crystal & system & functional & remark & result \\
\hline
amorphous InGaZnO4 (a-InGaZnO4) & Ga atom (bonded to 5 O; 3.89 Å from the defect) at an O vacancy holding one H (charge -1; as H on metal; the missing O was bonded to 1 In and 3 Zn; nearest metals In at 1.4 Å, Zn at 2.2 Å, Zn at 2.4 Å, Zn at 3.0 Å and In at 3.2 Å) & LAK on r2SCAN geometries & such values missed their lab check; a learned potential made the glass; metals trap two of the electrons, and in HSE06 such forms are almost never as stable as charge +1; includes a lasting rearrangement of the glass & NQCC C_Q for Ga-71 9.9 MHz \\
In-Ga-Zn oxide (amorphous, 2:1:1 metal atomic ratio) & Ga atom (bonded to 4 O; 3.88 Å from the defect) at an O vacancy holding one H (charge -1; as H on metal; the missing O was bonded to 3 In and 1 Ga; nearest metals In at 1.8 Å, In at 2.4 Å, Ga at 2.6 Å, In at 3.5 Å and In at 3.6 Å) & LAK on r2SCAN geometries & such values missed their lab check; a learned potential made the glass; it may ionize in a larger cell; metals trap two of the electrons, and in HSE06 such forms are almost never as stable as charge +1; includes a lasting rearrangement of the glass & NQCC C_Q for Ga-71 -18.4 MHz \\
non-crystalline Ga-Zn oxide of metal composition Ga:Zn = 1:1 & Ga atom (bonded to 4 O at 1.79 to 1.92 Å), defect-free quenched configuration #1 & r2SCAN with semicore states & such values missed their lab check; a learned potential made the glass & NQCC C_Q for Ga-71 24.8 MHz \\
amorphous Ga-Zn oxide (Ga:Zn = 5:1) & Ga atom (bonded to 4 O; 3.94 Å from the defect) at interstitial H (charge +1; as a hydroxyl; nearest metals Ga at 2.5 Å, Ga at 2.5 Å, Zn at 2.6 Å, Zn at 2.9 Å and Ga at 3.1 Å) & HSE06 on r2SCAN geometries & such values missed their lab check; a learned potential made the glass & NQCC C_Q for Ga-71 10.7 MHz \\
amorphous Ga2O3 & Ga atom (bonded to 5 O; 2.16 Å from the defect) at an O vacancy (charge +2; the missing O was bonded to 3 Ga; nearest metals Ga at 2.2 Å, Ga at 2.3 Å, Ga at 2.7 Å, Ga at 3.3 Å and Ga at 3.8 Å) & r2SCAN & such values missed their lab check; a learned potential made the glass; the sign means little, as η is near 1 & NQCC C_Q for Ga-71 6.3 MHz; η (EFG) 1 \\
non-crystalline Ga-Zn oxide of metal composition Ga:Zn = 2:1 & Ga atom (bonded to 4 O at 1.82 to 1.86 Å) (the higher in coupling of 2 such), defect-free quenched configuration #1 & HSE06 on r2SCAN geometries & such values missed their lab check; a learned potential made the glass & NQCC C_Q for Ga-71 13.5 MHz \\
In-Ga-Zn oxide (amorphous, 1:2:1 metal atomic ratio) & Ga atom (bonded to 4 O at 1.80 to 1.87 Å), defect-free quenched configuration #4 & LAK on r2SCAN geometries & such values missed their lab check; a learned potential made the glass & NQCC C_Q for Ga-71 11.7 MHz \\
In-Ga-Zn oxide (amorphous, 1:3:2 metal atomic ratio) & Ga atom (bonded to 4 O; 3.07 Å from the defect) at an O vacancy holding two H (charge +2; as one H on metal and a hydroxyl; the missing O was bonded to 1 Ga and 3 Zn; nearest metals Ga at 1.7 Å, Zn at 2.1 Å, Zn at 2.2 Å, Zn at 2.7 Å and Ga at 3.0 Å) & r2SCAN & such values missed their lab check; a learned potential made the glass; includes a lasting rearrangement of the glass; the sign means little, as η is near 1 & NQCC C_Q for Ga-71 10.2 MHz; η (EFG) 0.95 \\